Compound; Space group; System; Method; Remark; Result
FeS6F2; P-1; spins alternating (001) planes; r2SCAN0; -; maximum atom-resolved spin moment 3.707 μB
Fe4CoTi; F-43m; -; PBEsol; -; V/N 11.5 Å³/atom
RhCo3Ni2Cu6; I4/mmm; -; HISS; -; "DOS near EF (about ±0.4 eV) 0.197 states/eV per atom; spin polarization P close to the Fermi level 4.03 %; maximum atom-resolved spin moment 2.623 μB"
CuFe3Si4; R3; -; HSE06; doubtful; V/N 11.2 Å³/atom
Au2ScO4; I41/a; -; MACE-MPA-0 (machine-learned potential); -; V/N 12.2 Å³/atom
Al3PtNb2; R-3m; -; PBEsol+SOC; -; computed band gap Eg 0.00 eV
CoLaSb; I41md; using the LaCoAs cell parameters; r2SCAN+rVV10; -; DOS near EF (about ±0.2 eV) 0.920 states/eV per atom
CdMgS2; P-4m2; -; rMGGAC; -; computed band gap Eg 3.23 eV
W3VSe7Te; P3m1; -; r2SCAN+D3(BJ); -; magnetic moment 0.08 Bohr magnetons per atom
AlWO4; Cmmm; -1.5% axial strain in the [010] direction; r2SCAN; -; "largest Al–ligand distance in the first coordination shell 1.904 Å; average lateral strain 0.342 %"
HfSTe; Aem2; +4.5% shear strain between [001] and [010]; v2-sregTM; -; DOS near EF (about ±0.2 eV) 0.198 states/eV per atom
PtNi3Pd8; P1; -0.8% axial strain in the [100] direction; r2SCAN; -; magnetic moment 0.49 Bohr magnetons per atom